α-cristobalite SiO2(101) terminated by 4.9 non-geminal single silanol groups per nm², reaction La-O-H* + HfCl4 → La-O-HfCl3* + HCl (next cycle's ligand exchange; following O-H* + LaCp3 → O-La(C5H5)2* + CpH and then O-La(C5H5)2* + H2O → O-La(C5H5)(OH)* + CpH and then O-La(C5H5)(OH)* + H2O → O-La(OH)2* + CpH; the grafted La is bonded to two O and two OH of the surface), 1.63 nm² cell by r2SCAN+rVV10 (remark: other bonds change too; the reference surface relaxed to a lower form) → length of the newly formed Hf-O bond in the product 1.82 angstrom
native oxide of molybdenum, modeled as amorphous MoO3 with 4.1 OH per nm², reaction O-H* + HfCpCl3 → O-Hf(C5H5)Cl2* + HCl (HfCpCl3 = trichloro(cyclopentadienyl)hafnium), 1.46 nm² cell by r2SCAN+rVV10 (remark: one patch of a glass that a learned potential made) → Hf–O bond length of the newly formed bond in the product 2.26 angstrom
amorphous WO3 surface bearing 4.1 OH groups per square nanometer, a model of the native oxide on W metal, reaction O-H* + Hf(MeCp)2Me2 → O-Hf(MeCp)2Me* + CH4 (Hf(MeCp)2Me2 = dimethylbis(methylcyclopentadienyl)hafnium), 1.46 nm² cell by r2SCAN+rVV10 (remark: one patch of a glass that a learned potential made) → Hf–O bond length of the newly formed bond in the product 2.08 angstrom
hydroxylated (-111) surface of monoclinic ZrO2, with 4.5 bridging OH groups per nm², reaction O-H* + Hf(OtBu)4 → O-Hf(OtBu)3* + tBuOH (Hf(OtBu)4 = tetrakis(tert-butoxo)hafnium), 1.33 nm² cell by r2SCAN+rVV10 → Hf–O bond length of the newly formed bond in the product 2.06 angstrom
monoclinic HfO2(-111) ALD starting surface with 2.3 terminal hydroxyls and 2.3 bridging hydroxyls (OH) per nm², reaction O-H* + O-Hf(MeCp)2(OMe)* → (O)2Hf(MeCp)2* + MeOH (later ligand exchange; following O-H* + Hf(MeCp)2Me(OMe) → O-Hf(MeCp)2(OMe)* + CH4; the grafted Hf is bonded to one O of the surface), 1.31 nm² cell by r2SCAN+rVV10 (remark: other bonds change too) → length of the newly formed Hf-O bond in the product 2.07 angstrom
amorphous InGaZnO4 with 6.9 OH per nm², reaction Hf(NMe2)4 → Hf(NMe2)3* + NMe2* (Hf(NMe2)4 = tetrakis(dimethylamido)hafnium), 1.16 nm² cell by r2SCAN+rVV10 (remark: one patch of a glass that a learned potential made; the slab has a lower form) → Hf–O bond length of the newly formed bond in the product 2.11 angstrom, N–Ga bond length of the newly formed bond in the product 1.90 angstrom
bare bixbyite In2O3(111), reaction Hf(NMe2)4 → Hf(NMe2)3* + NMe2* (dissociative adsorption), 1.78 nm² cell by r2SCAN+rVV10 (remark: charge probably enters the slab's conduction band, so it's sensitive to the k-mesh and method) → length of the newly formed Hf-O bond in the product 2.03 angstrom, length of the newly formed N-In bond in the product 2.13 angstrom
amorphous TiO2 with 4.1 OH per nm², reaction HfCp(OMe)3 → Hf(C5H5)(OMe)2* + OMe* (HfCp(OMe)3 = (cyclopentadienyl)trimethoxohafnium), 1.46 nm² cell by r2SCAN+rVV10 (remark: one patch of a glass that a learned potential made) → Hf–O bond length of the newly formed bond in the product 2.10 angstrom, O–Ti bond length of the newly formed bond in the product 1.82 angstrom
amorphous Si2N2O (1.7 NH2/nm², 3.4 OH/nm², 3.4 NH/nm²), reaction O-H* + HfCl4 → O-HfCl3* + HCl, 1.18 nm² cell by r2SCAN+rVV10 (remark: its edge-sharing tetrahedra may be unusually reactive; one patch of a glass that a learned potential made; the slab has a lower form) → Hf–O bond length of the newly formed bond in the product 1.92 angstrom
hydroxylated hexagonal La2O3(0001), with 10.0 OH per nm², reaction O-H* + O-Hf(NEtMe)3* → (O)2Hf(NEtMe)2* + HNEtMe (later ligand exchange; following O-H* + Hf(NEtMe)4 → O-Hf(NEtMe)3* + HNEtMe; the grafted Hf is bonded to one O and one OH of the surface), 1.20 nm² cell by r2SCAN+rVV10 → length of the newly formed Hf-O bond in the product 1.95 angstrom
hydroxylated α-Al2O3(0001), with 5.1 terminal OH and 5.1 bridging OH per nm², reaction O-H* + Hf(NEtMe)4 → O-Hf(NEtMe)3* + HNEtMe (first ligand exchange), 1.37 nm² cell by r2SCAN+rVV10 → length of the newly formed Hf-O bond in the product 1.94 angstrom
a-Ta2O5 (4.7 OH/nm²), reaction Hf(NMe2)4 → Hf(NMe2)3* + NMe2* (Hf(NMe2)4 = tetrakis(dimethylamido)hafnium), 1.27 nm² cell by r2SCAN+rVV10 (remark: one patch of a glass that a learned potential made; the slab has a lower form) → Hf–O bond length of the newly formed bond in the product 2.09 angstrom, N–Ta bond length of the newly formed bond in the product 1.99 angstrom
Co native oxide surface model: wurtzite CoO(0001), 5.7 OH/nm², all bridging, reaction O-H* + HfCp(OMe)3 → O-Hf(OMe)3* + CpH (HfCp(OMe)3 = (cyclopentadienyl)trimethoxohafnium), 1.40 nm² cell by r2SCAN+rVV10 (remark: other bonds change too) → Hf–O bond length of the newly formed bond in the product 1.89 angstrom
O-terminated TiN(111) with 1 ML O on the sites of the next N layer and H on 1/3 of the O atoms, reaction O-H* + HfCp(OMe)3 → O-Hf(C5H5)(OMe)2* + MeOH (with further changes of bonds; HfCp(OMe)3 = (cyclopentadienyl)trimethoxohafnium), 0.93 nm² cell by r2SCAN+rVV10 (remark: other bonds change too) → Hf–O bond length of the newly formed bond in the product 2.35 angstrom
Cu2O(100) with bridging OH at an areal density of 5.6/nm², standing in for copper's native oxide, reaction O-H* + HfCpCl3 → O-Hf(C5H5)Cl2* + HCl (HfCpCl3 = trichloro(cyclopentadienyl)hafnium), 1.43 nm² cell by r2SCAN+rVV10 → Hf–O bond length of the newly formed bond in the product 1.91 angstrom
OH- and NH-terminated β-Si3N4(0001) (6.0 OH/nm², 6.0 NH/nm²), reaction O-H* + Hf(MeCp)2Me(OMe) → O-Hf(MeCp)2Me* + MeOH (Hf(MeCp)2Me(OMe) = methoxo(methyl)bis(methylcyclopentadienyl)hafnium), 1.50 nm² cell by r2SCAN+rVV10 (remark: the slab has a lower form) → Hf–O bond length of the newly formed bond in the product 2.05 angstrom
(0001)-oriented wurtzite ZnO with a hydroxyl-terminated surface carrying 5.6 bridged OH groups/nm², reaction HfCl4 → HfCl3* + Cl*, 1.08 nm² cell by r2SCAN+rVV10 (remark: the polar slab has an unscreened field) → Hf–O bond length of the newly formed bond in the product 2.06 angstrom, Cl–Zn bond length of the newly formed bond in the product 2.48 angstrom
fully OH-covered 4H-SiC(0001) with one OH on each top Si site, reaction O-H* + Hf(NMe2)4 → O-Hf(NMe2)3* + HNMe2 (with further changes of bonds; Hf(NMe2)4 = tetrakis(dimethylamido)hafnium), 0.98 nm² cell by r2SCAN+rVV10 (remark: includes a surface proton's move; on the hexagonally stacked one of this polytype's two terraces; other bonds change too) → Hf–O bond length of the newly formed bond in the product 2.29 angstrom